Calculated properties

rev-vdW-DF2 run on crystalline Ga(C7H13N)(N3)H2 (C7H13N SMILES: C1CN2CCC1CC2), ordered model of a disordered molecular solid, P21/c symmetry, primitive-cell Z = 8 (remark: this method missed its lab check on differences between like compounds; this functional's sublimation energies depend on the pseudopotentials) finished: static sublimation energy (no vibrations) = 112.0 kJ/mol, sublimation enthalpy at 298 K (estimated as the static energy minus 2RT) = 107.1 kJ/mol, energy to separate the crystal into unrelaxed molecules = 119.4 kJ/mol, energy change of a free molecule on relaxing from its shape in the crystal = -7.4 kJ/mol
r2SCAN+rVV10//rev-vdW-DF2 run on solid Hf(C5H4tBu)2Cl2, molecular crystal, space group P21, 2 formula units per primitive cell, hypothetical packing copied from the Ti analogue (remark: the same calculation in rev-vdW-DF2 missed its lab check on differences between like compounds) finished: static sublimation energy (no vibrations) = 143.2 kJ/mol, sublimation enthalpy at 298 K (estimated as the static energy minus 2RT) = 138.3 kJ/mol
rev-vdW-DF2 run on sublimation Ga2(mmp)2(Me)4(s) → Ga2(mmp)2(Me)4(g), molecular solid, P21/c, 2 f.u. per primitive cell, assumed isostructural with the indium analogue (remark: this method missed its lab check on differences between like compounds; this functional's sublimation energies depend on the pseudopotentials) finished: static sublimation energy (no vibrations) = 118.0 kJ/mol, sublimation enthalpy at 298 K = 113.1 kJ/mol, energy to separate the crystal into unrelaxed molecules = 122.4 kJ/mol, energy change of a free molecule on relaxing from its shape in the crystal = -4.4 kJ/mol
PBE0-D4//rev-vdW-DF2 run on solid W(iPr-amd)(C5Me5)(NtBu), molecular crystal, SG Pnma, 4 f.u./primitive cell (remark: the same calculation in rev-vdW-DF2 missed its lab check on differences between like compounds) finished: static sublimation energy (no vibrations) = 108.1 kJ/mol, sublimation enthalpy at 298 K (estimated as the static energy minus 2RT) = 103.2 kJ/mol, D4 dispersion part of the static sublimation energy = 126.0 kJ/mol
r2SCAN+rVV10//rev-vdW-DF2 run on the sublimation 1/2 Zr2(C6H15NSi)2(NMe2)4(s) → ZrC10H27N3Si(g) (C6H15NSi has SMILES CC(C)(C)[Si](C)(C)[N-2]), molecular crystal, space group P21/c, 2 formula units per primitive cell (remark: the same calculation in rev-vdW-DF2 missed its lab check on differences between like compounds) finished: static sublimation energy (no vibrations) = 320.7 kJ/mol, sublimation enthalpy at 298 K = 316.7 kJ/mol
r2SCAN-D4//rev-vdW-DF2 run on crystalline Ga(C7H13N)Cl2H (C7H13N SMILES: C1CN2CCC1CC2), molecular crystal, space group Pbcm, 4 formula units per primitive cell (remark: the same calculation in rev-vdW-DF2 missed its lab check on differences between like compounds) finished: static sublimation energy (no vibrations) = 103.9 kJ/mol, sublimation enthalpy at 298 K = 99.2 kJ/mol, D4 dispersion part of the static sublimation energy = 52.6 kJ/mol
r2SCAN-D4//rev-vdW-DF2 run on solid Ru(C11H17)(C7H5F6) (C11H17 has SMILES CCc1c(C)c(C)[c-](C)c1C, C7H5F6 has SMILES C=C(C=C([CH2-])C(F)(F)F)C(F)(F)F), crystal of discrete molecules, P21, 2 f.u. per primitive cell (remark: the same calculation in rev-vdW-DF2 missed its lab check on differences between like compounds) finished: static sublimation energy (no vibrations) = 99.7 kJ/mol, sublimation enthalpy at 298 K (estimated as the static energy minus 2RT) = 94.7 kJ/mol, D4 dispersion part of the static sublimation energy = 68.4 kJ/mol
rev-vdW-DF2 run on solid Zr(C14H20NSi2)(NMe2) (C14H20NSi2 has SMILES C[Si](C)([N-][Si](C)(C)[c-]1cccc1)[c-]1cccc1), molecular crystal, space group P21/c, Z = 4 in the primitive cell (remark: this method missed its lab check on differences between like compounds; this functional's sublimation energies depend on the pseudopotentials) finished: static sublimation energy (no vibrations) = 120.6 kJ/mol, sublimation enthalpy at 298 K (estimated as the static energy minus 2RT) = 115.6 kJ/mol, energy to separate the crystal into unrelaxed molecules = 123.1 kJ/mol, energy change of a free molecule on relaxing from its shape in the crystal = -2.5 kJ/mol
r2SCAN-D4//rev-vdW-DF2 run on solid In(C6H14NS)2Cl (C6H14NS has SMILES CN(C)CC(C)(C)[S-]), crystal of discrete molecules, P212121, 4 f.u. per primitive cell (remark: the same calculation in rev-vdW-DF2 missed its lab check on differences between like compounds) finished: static sublimation energy (no vibrations) = 120.5 kJ/mol, sublimation enthalpy at 298 K (estimated as the static energy minus 2RT) = 115.5 kJ/mol, D4 dispersion part of the static sublimation energy = 72.9 kJ/mol
r2SCAN-D4//rev-vdW-DF2 run on sublimation 1/2 Al2(C7H13N2)2(Me)4(s) → AlC9H19N2(g) (C7H13N2 has SMILES CC(C)[N-]C1=NCCC1), molecular crystal, space group P21/c, Z = 2 in the primitive cell (remark: the same calculation in rev-vdW-DF2 missed its lab check on differences between like compounds) finished: static sublimation energy (no vibrations) = 122.6 kJ/mol, sublimation enthalpy at 298 K = 115.5 kJ/mol
r2SCAN-D4//rev-vdW-DF2 run on solid Al(hfac)3, molecular solid, P21/c, 4 f.u. per primitive cell, assumed isostructural with the chromium analogue (remark: the same calculation in rev-vdW-DF2 missed its lab check on differences between like compounds) finished: static sublimation energy (no vibrations) = 123.2 kJ/mol, sublimation enthalpy at 298 K = 117.4 kJ/mol, D4 dispersion part of the static sublimation energy = 77.4 kJ/mol
PBE0-D4//rev-vdW-DF2 run on solid Al(C7H11N2)(Me)2 (C7H11N2 has SMILES CN(C)Cc1ccc[n-]1), molecular crystal, space group P21/c, Z = 4 in the primitive cell (remark: the same calculation in rev-vdW-DF2 missed its lab check on differences between like compounds) finished: static sublimation energy (no vibrations) = 90.7 kJ/mol, sublimation enthalpy at 298 K (estimated as the static energy minus 2RT) = 85.7 kJ/mol, D4 dispersion part of the static sublimation energy = 81.4 kJ/mol
rev-vdW-DF2 run on solid C3H9Cl3N2Si (SMILES CN(C)N(C)[Si](Cl)(Cl)Cl), molecular crystal, space group P21/c, Z = 4 in the primitive cell (remark: this method missed its lab check on differences between like compounds; this functional's sublimation energies depend on the pseudopotentials) finished: static sublimation energy (no vibrations) = 81.8 kJ/mol, sublimation enthalpy at 298 K = 76.8 kJ/mol, energy to separate the crystal into unrelaxed molecules = 82.9 kJ/mol, energy change of a free molecule on relaxing from its shape in the crystal = -1.0 kJ/mol
rev-vdW-DF2 run on solid Cu(C8H15N2)2 (C8H15N2 has SMILES CC[N-]C(C)=CC(C)=NC), molecular crystal, space group P-1, Z = 4 in the primitive cell (remark: this method missed its lab check on differences between like compounds; this functional's sublimation energies depend on the pseudopotentials) finished: static sublimation energy (no vibrations) = 134.4 kJ/mol, sublimation enthalpy at 298 K (estimated as the static energy minus 2RT) = 129.4 kJ/mol, energy to separate the crystal into unrelaxed molecules = 137.3 kJ/mol, energy change of a free molecule on relaxing from its shape in the crystal = -3.0 kJ/mol
r2SCAN+rVV10//rev-vdW-DF2 run on solid W(C5H4tBu)2H2, molecular solid, P-1, 2 f.u. per primitive cell, assumed isostructural with the molybdenum analogue (remark: the same calculation in rev-vdW-DF2 missed its lab check on differences between like compounds) finished: static sublimation energy (no vibrations) = 126.2 kJ/mol, sublimation enthalpy at 298 K (estimated as the static energy minus 2RT) = 121.2 kJ/mol
r2SCAN-D4//rev-vdW-DF2 run on reaction (1/2) W2(O2CCF3)4(cr) → WC4F6O4(g), molecules joined by long bonds, space group P-1, 1 formula unit per primitive cell, hypothetical packing copied from the Mo analogue (remark: the same calculation in rev-vdW-DF2 missed its lab check on differences between like compounds) finished: static sublimation energy (no vibrations) = 423.1 kJ/mol, sublimation enthalpy at 298 K = 415.6 kJ/mol